According to r²SCAN, orthorhombic Ag₅MgS₄ [Immm, no. 71] has an optical absorption per unit volume of a small spherical particle in water between 400 and 700 nm of 5.6 μm²/μm³ and an optical absorption per unit volume of a small spherical particle in water between 700 and 1350 nm of 11 μm²/μm³.

At the r²SCAN level, orthorhombic Sc₆Rh₅Pt [Cmmm, no. 65] shows an optical absorption per unit volume of a small spherical particle in water between 400 and 700 nm of 24 μm²/μm³ and an optical absorption per unit volume of a small spherical particle in water between 700 and 1350 nm of 6.1 μm²/μm³.

At the r²SCAN level, Ti3Rh2In3 [P-62m] shows an optical absorption per unit volume of a small spherical particle in water between 400 and 700 nm of 13 μm²/μm³ and an optical absorption per unit volume of a small spherical particle in water between 700 and 1350 nm of 3.9 μm²/μm³.

According to r²SCAN, monoclinic Hf₂NbZn₂ [C2/m, no. 12] has an optical absorption per unit volume of a small spherical particle in water between 400 and 700 nm of 14 μm²/μm³ and an optical absorption per unit volume of a small spherical particle in water between 700 and 1350 nm of 5.0 μm²/μm³.

According to r²SCAN, orthorhombic Y₂Sn₅ [Pmmn, no. 59] has an optical absorption per unit volume of a small spherical particle in water between 400 and 700 nm of 16 μm²/μm³ and an optical absorption per unit volume of a small spherical particle in water between 700 and 1350 nm of 3.9 μm²/μm³.

At the r²SCAN level, tetragonal Mg₅Pd₄In₄ [I4/m, no. 87] shows an optical absorption per unit volume of a small spherical particle in water between 400 and 700 nm of 17 μm²/μm³ and an optical absorption per unit volume of a small spherical particle in water between 700 and 1350 nm of 3.3 μm²/μm³.

At the r²SCAN level, monoclinic Ti₈C₄N₃ [C2/m, no. 12] shows an optical absorption per unit volume of a small spherical particle in water between 400 and 700 nm of 16 μm²/μm³ and an optical absorption per unit volume of a small spherical particle in water between 700 and 1350 nm of 6.7 μm²/μm³.

At the r²SCAN level, tetragonal MgIr₅Ga₄ [P4/mmm, no. 123] shows an optical absorption per unit volume of a small spherical particle in water between 400 and 700 nm of 15 μm²/μm³ and an optical absorption per unit volume of a small spherical particle in water between 700 and 1350 nm of 6.4 μm²/μm³.

At the r²SCAN level, LaScMgZn [P4mm] shows an optical absorption per unit volume of a small spherical particle in water between 400 and 700 nm of 21 μm²/μm³ and an optical absorption per unit volume of a small spherical particle in water between 700 and 1350 nm of 4.8 μm²/μm³.

At the r²SCAN level, monoclinic AuZn₈Ga₂ [C2/m, no. 12] shows an optical absorption per unit volume of a small spherical particle in water between 400 and 700 nm of 6.8 μm²/μm³ and an optical absorption per unit volume of a small spherical particle in water between 700 and 1350 nm of 2.0 μm²/μm³.

According to r²SCAN, Ba2AuAl7 [P4mm] has an optical absorption per unit volume of a small spherical particle in water between 400 and 700 nm of 13 μm²/μm³ and an optical absorption per unit volume of a small spherical particle in water between 700 and 1350 nm of 5.7 μm²/μm³.

At the r²SCAN level, PdAu3Bi4 [Pmm2] shows an optical absorption per unit volume of a small spherical particle in water between 400 and 700 nm of 14 μm²/μm³ and an optical absorption per unit volume of a small spherical particle in water between 700 and 1350 nm of 3.3 μm²/μm³.

At the r²SCAN level, hexagonal Mn₄AuGaC₂ [P6̄m2, no. 187] shows an optical absorption per unit volume of a small spherical particle in water between 400 and 700 nm of 14 μm²/μm³ and an optical absorption per unit volume of a small spherical particle in water between 700 and 1350 nm of 4.2 μm²/μm³.

According to r²SCAN, orthorhombic Hf₂MoZn₂ [Cmmm, no. 65] has an optical absorption per unit volume of a small spherical particle in water between 400 and 700 nm of 13 μm²/μm³ and an optical absorption per unit volume of a small spherical particle in water between 700 and 1350 nm of 6.5 μm²/μm³.

At the r²SCAN level, YPt2In2 [P-3m1] shows an optical absorption per unit volume of a small spherical particle in water between 400 and 700 nm of 14 μm²/μm³ and an optical absorption per unit volume of a small spherical particle in water between 700 and 1350 nm of 5.3 μm²/μm³.

At the r²SCAN level, orthorhombic La₂RhB₁₀ [Pbam, no. 55] shows an optical absorption per unit volume of a small spherical particle in water between 400 and 700 nm of 14 μm²/μm³ and an optical absorption per unit volume of a small spherical particle in water between 700 and 1350 nm of 6.2 μm²/μm³.

According to r²SCAN+rVV10, orthorhombic La₄Bi₃As [Cmmm, no. 65] has an optical absorption per unit volume of a small spherical particle in water between 400 and 700 nm of 10 μm²/μm³ and an optical absorption per unit volume of a small spherical particle in water between 700 and 1350 nm of 4.9 μm²/μm³.

At the r²SCAN level, tetragonal La₂Ni₃ZnP₄ [P4̄m2, no. 115] shows an optical absorption per unit volume of a small spherical particle in water between 400 and 700 nm of 14 μm²/μm³ and an optical absorption per unit volume of a small spherical particle in water between 700 and 1350 nm of 6.6 μm²/μm³.

According to r²SCAN, tetragonal Ti₂VPt [P4₂/mmc, no. 131] has an optical absorption per unit volume of a small spherical particle in water between 400 and 700 nm of 15 μm²/μm³ and an optical absorption per unit volume of a small spherical particle in water between 700 and 1350 nm of 2.9 μm²/μm³.

According to r²SCAN, Pd2AlSn4 [R-3m] has an optical absorption per unit volume of a small spherical particle in water between 400 and 700 nm of 11 μm²/μm³ and an optical absorption per unit volume of a small spherical particle in water between 700 and 1350 nm of 3.8 μm²/μm³.

According to r²SCAN, W5RuIr4 [P4/mmm] has an optical absorption per unit volume of a small spherical particle in water between 400 and 700 nm of 8.8 μm²/μm³ and an optical absorption per unit volume of a small spherical particle in water between 700 and 1350 nm of 4.5 μm²/μm³.

At the r²SCAN level, hexagonal HfAgGa [P6̄m2, no. 187] shows an optical absorption per unit volume of a small spherical particle in water between 400 and 700 nm of 15 μm²/μm³ and an optical absorption per unit volume of a small spherical particle in water between 700 and 1350 nm of 4.6 μm²/μm³.

At the r²SCAN level, rhombohedral ordered Ba₀.₇₅Ca₀.₂₅Al₂ [R3m, no. 160] shows an optical absorption per unit volume of a small spherical particle in water between 400 and 700 nm of 16 μm²/μm³ and an optical absorption per unit volume of a small spherical particle in water between 700 and 1350 nm of 4.8 μm²/μm³.

At the r²SCAN level, orthorhombic Sc₂NiIrAl₄ [Amm2, no. 38] shows an optical absorption per unit volume of a small spherical particle in water between 400 and 700 nm of 18 μm²/μm³ and an optical absorption per unit volume of a small spherical particle in water between 700 and 1350 nm of 5.3 μm²/μm³.